First-principles data

HfCuGa intermetallic [P-62m] was studied in OFR2, where its density of states within about 0.4 eV of the Fermi level equals 0.328 states/eV per atom.

A (10-10) slab of titanium copper telluride (Ti6CuTe2) (~12 Å thick, indexed on the ordered crystal's axes) was studied in HSE06 (remark: doubtful: the cells may be in different spin or electronic states, so their differences needn't come from the stated change), where its density of states within about 0.2 eV of the Fermi level equals 0.757 states/eV per atom.

Within LDA, a (0 0 1)-oriented surface of Ta3Au2 intermetallic [I4/mmm] (film 7.6 angstroms in thickness) (remark: doubtful: it includes the strain energy of another functional's geometry) is found to have a surface energy of 2.13 J/m².

NbMoS3Se [Cm] was studied in r2SCAN+D3(BJ), where its lattice constant a equals 12.39 Å, its lattice constant b equals 3.296 Å and its lattice constant c equals 11.39 Å.

BaPt2Cu2Au [Cccm] was studied in HSE06, where its computed band gap equals 0.00 eV.

A (10-10)-oriented surface of yttrium palladium silicide (YPd2Si) [P63/mmc] (film 11.0 angstroms in thickness) was studied in HISS (remark: doubtful: it includes the strain energy of another functional's geometry), where its surface energy equals 1.71 J/m².

Cd6S4SeTe [R3] was studied in DSH, where its computed widest gap near the Fermi level equals 2.185 eV and its computed gap between filled and empty levels equals 2.185 eV.

A (10-10)-oriented surface of MgAu4CuAl2 intermetallic [R-3m] (film 5.1 angstroms in thickness) was studied in HSE12 (remark: doubtful: the cells may differ in a second way, such as a distortion that only some of them made, so their differences needn't come from the stated change), where its work function equals 4.44 eV.

Within LDA, the point defect Pt(Fe) in manganese iron boride (Mn3FeB4) [Pm] (1 out of 4) is found to have a density of states within about 0.4 eV of the Fermi level of 0.621 states/eV per atom, a spin polarisation near the Fermi level of -7.05 %, a net spin moment of the cell of 24.76 μB and a largest spin moment on one atom of 1.738 μB.

A (1 0 0)-oriented surface of TaWMo2 intermetallic [Immm] (film 11.1 angstroms in thickness) was studied in EAM (force field), where its surface energy equals 2.63 J/m².

The point defect Ge(Ga) (site 2 of 2) in alpha′-gallium(III) sulfide [Cc] (1 out of 12) was studied in PBEsol, where its substitution energy equals 1.88 eV.

TiTaNb3 intermetallic [C2/m] was studied in SG4, where its computed band gap equals 0.00 eV.